Simulation summary

Ru1 Si1 Ti1 (Ima2, No. 46), r2SCAN-optimized geometry with lattice parameters c < a < b by LAK + Boltzmann transport with a constant mean free path (remark: the same calculation in r2SCAN missed its lab check; a component's sign depends on the scattering that is assumed; so anisotropic that a polycrystal's value can lie far from the mean) -> normal Hall coefficient at 295 K (low field along a, negative for n-type conduction) -0.954 ×10⁻¹⁰ m³/C, 295 K ordinary Hall coeff. (low field, B along b, − for electrons, + for holes) 6.04 ×10⁻¹⁰ m³/C, low-field ordinary Hall coefficient RH at 295 K for B ∥ c -13.0 ×10⁻¹⁰ m³/C, orientation-averaged normal Hall coefficient at 295 K (low field, negative for n-type conduction) -2.63 ×10⁻¹⁰ m³/C
HfCo6Ge6 (P6/mmm), r2SCAN structure by LAK + Boltzmann transport with a constant relaxation time (remark: the same calculation in r2SCAN missed its lab check on Hall coefficients for a constant mean free path; so anisotropic that a polycrystal's value can lie far from the mean) -> normal Hall coefficient at 295 K (low field along a, negative for n-type conduction) 2.18 ×10⁻¹⁰ m³/C, low-field ordinary Hall coefficient RH at 295 K for B ∥ c 5.46 ×10⁻¹⁰ m³/C, orientation-averaged normal Hall coefficient at 295 K (low field, negative for n-type conduction) 3.27 ×10⁻¹⁰ m³/C